| compound | case | theory | E(d = 4.37 Å) − E(nearest pair) for q = -1 (lowest found) [eV] |
|---|---|---|---|
| AlN | Li–Si defect pair (Li_Al–Si_Al) | r2SCAN | 0.40 |